DFT results

According to hybrid DFT (HSE06), an In substitutional on Mg (In_Mg) (site 1 of 3) in Ga₆ZnMg₅ (Immm) (substituted fraction x = 1/15) has a substitution energy E_sub of 0.4 eV.

According to BEEF-vdW, VMoSe₄ (Pmma) has an electronic DOS in a window of about ±0.4 eV centered on the Fermi energy of 0.611 states/eV per atom.

At the LAK level, In₃Hf₂Mg (P4/mmm) (remark: doubtful: it includes the strain energy of another functional's geometry) shows a heat of formation of -0.1 eV/atom.

According to DFT (r2SCAN), a Ge substitutional on Al (Ge_Al) (next to 6 Al, 2 Cu, 2 Ti and 2 W) in Al₈CuWTi₂ (Amm2) (substituted fraction x = 1/24) has a substitution energy E_sub of 0.6 eV.

According to DFT (r2SCAN), PtRh₂V₃ (110) (P4/mmm) (7.6 Å slab) has an electronic DOS in a window of about ±0.2 eV centered on the Fermi energy of 1.186 states/eV per atom.

At the DFT (r2SCAN) level, a Gd substitutional on Nb (Gd_Nb) in Nb₃S₄ (P6₃/m) (substituted fraction x = 1/12) shows an electronic DOS in a window of about ±0.4 eV centered on the Fermi energy of 0.347 states/eV per atom, a spin polarization ratio near the Fermi energy of 0.28 %, a net spin magnetization integrated over the cell of 6.97 μB and a maximum spin magnetic moment on a single atom of 6.972 μB.

According to DFT (PBEsol), Al₃PdIr₂Zr₃ (P6̄2m) has an incompressibility of 167 GPa.

At the PBEsol+DMFT level, MnZr₅Sb₂ (100) (I4/mcm) (11.0 Å slab) shows a theoretical electronic band gap of 0.0 eV.

At the DFT (r2SCAN) level, a neutral Ta vacancy (site 1 of 2) in Ta3V2N5 (P-6m2) (40-atom cell) shows an average outward breathing displacement of the defect's nearest neighbours of 0.058 Å and a largest displacement magnitude among host-lattice atoms of 0.143 Å.

At the hybrid DFT (HSE06) level, Sr₂BaO₃ (Immm) (remark: doubtful) shows a direction-averaged hole mass m_h (harmonic mean) of 0.899 m₀.

At the OFR2 level, a Cr substitutional on Al (Cr_Al) in AlPt₃ (Pm3̄m) (substituted fraction x = 1/8) (remark: doubtful: it includes the strain energy of another functional's geometry) shows a substitution energy E_sub of 1.9 eV.

At the DFT (r2SCAN) level, Mo₅Ti₃ (010) (C2/m) (11.2 Å slab) shows an avg. NN distance r_NN of 2.658 Å, a film thickness (nucleus to nucleus) of 9.133 Å and a smallest interatomic separation of 2.623 Å.

According to SevenNet-l3i5 (machine-learned potential), Ir₃Si (101) (I4/mcm) (8.7 Å slab) has an E_surf of 1.9 J m⁻².

According to DFT (r2SCAN), a Zn substitutional on Hg (Zn_Hg) in beta-HgS (F4̄3m) (12.5% Zn-doped) has a unit cell dimension a of 5.859 Å, an average bond length at the dopant site (4 nearest neighbors) of 2.383 Å and a per-atom volume change ΔV/V_0 of -3.475 %.

According to hybrid DFT (HSE06), a neutral N interstitial defect (Nᵢ) in Nb₂ZrK₃O₉ (P3̄m1) (supercell size: 30 atoms) (remark: doubtful: the average over energy may be far from the value at the Fermi level itself, and can even change the other way) has an electronic DOS in a window of about ±0.4 eV centered on the Fermi energy of 0.088 states/eV per atom.

At the DFT (PBEsol) level, BiAuCa₂ (110) (Fm3̄m) (7.9 Å slab) shows an E_surf of 0.6 J m⁻².